Computed values

compound, space group, case, theory, result
CaAl₂O₄, P2₁/m, "neutral Va_Ca, Ca-rich", DFT (r2SCAN), defect formation energy 9.87 eV
Pa₃U, Pm3̄m, -, DFT-PBE, theoretical band gap 0.00 eV